[r²SCAN] triclinic Li6MnB4O10 (P-1, no. 2): largest on-site spin moment = 4.560 μ_B
[GGA-PBE] orthorhombic Cr3GeC (Cmcm, no. 63): largest on-site spin moment = 1.350 μ_B
[GGA-PBEsol] rhombohedral LaAs2FeO6 (R3m, no. 160): largest on-site spin moment = 3.945 μ_B
[GGA-PBE] rhombohedral V3GaO6 (R3, no. 146): largest on-site spin moment = 1.068 μ_B